AlCoTi [I4mm], -1.5% uniaxial strain parallel to [001] by r²SCAN => mean atomic volume 13.4 Å³ per atom